{"formula": "4H-SnS₂", "case": "Sn-site As (As_{Sn}), substituted fraction x = 1/8", "xc": "r2SCAN+rVV10", "remark": "doubtful", "net spin moment of the cell [μB]": 0.125, "largest spin moment on one atom [μB]": 0.016}
{"formula": "tetragonal perovskite HfSrO₃", "case": "Hf-site Ag (Ag_{Hf}), substituted fraction x = 1/6", "xc": "GGA-PBEsol", "remark": "doubtful", "net spin moment of the cell [μB]": 0.348, "largest spin moment on one atom [μB]": 0.114}
{"formula": "Ta₂Zn₃O₈", "sg": "C2/c", "case": "Zn-site Sc (Sc_{Zn}) (site 2 of 2), substituted fraction x = 1/6", "xc": "GGA-PBEsol", "net spin moment of the cell [μB]": 0.959}
{"formula": "ZnCd₂S₂Te", "sg": "P3m1", "case": "neutral Cd vacancy (V_{Cd}) (site 1 of 4), 36-atom supercell", "xc": "GGA-PBEsol", "remark": "doubtful", "net spin moment of the cell [μB]": 0.211, "largest spin moment on one atom [μB]": 0.025}
{"formula": "HfBa₂S₄", "sg": "P2₁/m", "case": "S-site P (P_{S}) (site 1 of 3), substituted fraction x = 1/16", "xc": "r²SCAN", "net spin moment of the cell [μB]": 1, "largest spin moment on one atom [μB]": 0.482}
{"formula": "AlGa₃In₄P₈", "sg": "Cm", "case": "neutral Ga vacancy (V_{Ga}) (site 1 of 2), 32-atom supercell", "xc": "LDA", "remark": "doubtful: the moment doesn't fit the electron count, so bands are partly filled on this k-mesh", "net spin moment of the cell [μB]": 0.802, "largest spin moment on one atom [μB]": 0.496}
{"formula": "double perovskite InOsCa₂O₆", "case": "In-site Al (Al_{In}), substituted fraction x = 1/4", "xc": "r²SCAN", "remark": "not the ground state; doubtful: two programs disagree under PBEsol", "net spin moment of the cell [μB]": 12}
{"formula": "Fe₂Si₃", "sg": "P3̄m1", "case": "neutral Si vacancy (V_{Si}) (6-fold site), 30-atom supercell", "xc": "r²SCAN", "remark": "doubtful", "net spin moment of the cell [μB]": 6.403}
{"formula": "Ta3FeS6", "sg": "P6322", "case": "Ru substituting for Fe, 1 in 4", "xc": "HSE06", "net spin moment of the cell [μB]": 4.146, "largest spin moment on one atom [μB]": 1.523}
{"formula": "stannite SnZnCu₂S₄", "case": "Sn-site Fe (Fe_{Sn}), substituted fraction x = 1/4", "xc": "GGA-PBEsol", "net spin moment of the cell [μB]": 3.928, "largest spin moment on one atom [μB]": 3.097}
{"formula": "monoclinic Ga₂O₃", "case": "Ga-site Be (Be_{Ga}) (4-fold site), substituted fraction x = 1/16", "xc": "r2SCAN+D3(BJ)-ATM", "net spin moment of the cell [μB]": 1, "largest spin moment on one atom [μB]": 0.674}
{"formula": "cubic V₂HfO₇", "sg": "Pa3̄", "case": "O-site H (H_{O}) (next to 2 V), substituted fraction x = 1/28", "xc": "r²SCAN", "net spin moment of the cell [μB]": 1, "largest spin moment on one atom [μB]": 0.391}
{"formula": "Cr₄ZnMnS₈", "sg": "F4̄3m", "case": "neutral Zn on the Cr site (Zn_{Cr}), 28-atom supercell", "xc": "rMS-RPBEl", "remark": "doubtful: the moment doesn't fit the electron count, so bands are partly filled on this k-mesh", "net spin moment of the cell [μB]": 11.78, "largest spin moment on one atom [μB]": 4.121}
{"formula": "CsSiP₂O₇F", "sg": "P2₁", "case": "P-site Ge (Ge_{P}) (site 2 of 2), substituted fraction x = 1/8", "xc": "GGA-PBEsol", "net spin moment of the cell [μB]": 0.996, "largest spin moment on one atom [μB]": 0.287}
{"formula": "Cd₅MgS₆", "sg": "R3", "case": "S-site Sb (Sb_{S}) (site 4 of 4), x_Sb = 4.17%", "xc": "HSE06", "net spin moment of the cell [μB]": 1, "largest spin moment on one atom [μB]": 0.324}
{"formula": "2H delafossite AlCuO₂", "case": "Cu-site Te (Te_{Cu}), substituted fraction x = 1/8", "xc": "mBJ", "remark": "doubtful", "net spin moment of the cell [μB]": 0.125, "largest spin moment on one atom [μB]": 0.032}
{"formula": "WZnSrBaO₆", "sg": "F4̄3m", "case": "neutral Ba vacancy (V_{Ba}), 40-atom supercell", "xc": "LDA", "remark": "doubtful: the moment doesn't fit the electron count, so bands are partly filled on this k-mesh", "net spin moment of the cell [μB]": 1.573, "largest spin moment on one atom [μB]": 0.074}
{"formula": "AgGeAsO5", "sg": "C2/c", "case": "neutral Ag vacancy, 32-atom cell", "xc": "r2SCAN+rVV10", "net spin moment of the cell [μB]": 1, "largest spin moment on one atom [μB]": 0.198}
{"formula": "Ga4Se3S", "sg": "Pmn21", "case": "neutral Ga vacancy (site 4 of 4), 32-atom cell", "xc": "r2SCAN+D3(BJ)", "remark": "doubtful", "net spin moment of the cell [μB]": 0.446, "largest spin moment on one atom [μB]": 0.051}
{"formula": "ZrFeBr₆", "sg": "C2/m", "case": "Br-site Te (Te_{Br}) (site 2 of 2), substituted fraction x = 1/24", "xc": "r2SCAN+rVV10", "net spin moment of the cell [μB]": 1.001}
{"formula": "Al₃Ga₃P₄As₂", "sg": "Cm", "case": "neutral P vacancy (V_{P}) (site 2 of 4), 36-atom supercell", "xc": "DD-r2SCANH", "remark": "doubtful", "net spin moment of the cell [μB]": 0.000, "largest spin moment on one atom [μB]": 0.000}
{"formula": "ZnCdGeO₄", "sg": "Cm", "case": "neutral Ge vacancy (V_{Ge}) (6-fold site), 28-atom supercell", "xc": "r2SCAN+rVV10", "net spin moment of the cell [μB]": 4, "largest spin moment on one atom [μB]": 0.830}
{"formula": "Al₇P₅As₂", "sg": "R3m", "case": "neutral As vacancy (V_{As}) (site 1 of 2), 56-atom supercell", "xc": "vdW-DF-cx", "remark": "doubtful: the moment doesn't fit the electron count, so bands are partly filled on this k-mesh", "net spin moment of the cell [μB]": 0.778, "largest spin moment on one atom [μB]": 0.046}
{"formula": "Cu3PS4", "sg": "Pmn21", "case": "Cr substituting for Cu (site 1 of 2), 16.7% Cr", "xc": "LDA", "net spin moment of the cell [μB]": 5, "largest spin moment on one atom [μB]": 3.592}
{"formula": "thortveitite-type Sc₂Ge₂O₇", "case": "Ge-site Ir (Ir_{Ge}), substituted fraction x = 1/6", "xc": "HLE17", "net spin moment of the cell [μB]": 1.007, "largest spin moment on one atom [μB]": 0.610}
{"formula": "stannite-type CdCu₂SiTe₄", "case": "Cd-site Bi (Bi_{Cd}), substituted fraction x = 1/4", "xc": "HSE06", "remark": "doubtful", "net spin moment of the cell [μB]": 0.000, "largest spin moment on one atom [μB]": 0.000}
{"formula": "RbAuI4O12", "sg": "C2", "case": "Sn substituting for I (site 1 of 2), 1 in 8", "xc": "r²SCAN", "remark": "doubtful", "net spin moment of the cell [μB]": 0.000, "largest spin moment on one atom [μB]": 0.000}
{"formula": "Ga₈TeSe₅S₂", "sg": "P1", "case": "Ga-site Cd (Cd_{Ga}) (site 6 of 8), substituted fraction x = 1/16", "xc": "LDA", "remark": "doubtful: the moment doesn't fit the electron count, so bands are partly filled on this k-mesh", "net spin moment of the cell [μB]": 0.511, "largest spin moment on one atom [μB]": 0.029}
{"formula": "As2S5", "sg": "Fdd2", "case": "Cl substituting for S (next to 2 As), 1 in 30", "xc": "LDA", "net spin moment of the cell [μB]": 1, "largest spin moment on one atom [μB]": 0.707}
{"formula": "FeLa₂LiO₆", "sg": "R3̄", "case": "Li-site Pd (Pd_{Li}), substituted fraction x = 1/4", "xc": "r2SCAN+rVV10", "remark": "not the ground state", "net spin moment of the cell [μB]": 15, "largest spin moment on one atom [μB]": 3.159}
{"formula": "TlRuF₆", "sg": "R3̄", "case": "Ru-site Pd (Pd_{Ru}), substituted fraction x = 1/4", "xc": "LC-ωPBE", "net spin moment of the cell [μB]": 8, "largest spin moment on one atom [μB]": 1.942}
{"formula": "epsilon-InSe", "case": "Se-site Na (Na_{Se}) (site 2 of 2), substituted fraction x = 1/16", "xc": "optB86b-vdW", "remark": "doubtful: the moment doesn't fit the electron count, so bands are partly filled on this k-mesh", "net spin moment of the cell [μB]": 0.575, "largest spin moment on one atom [μB]": 0.045}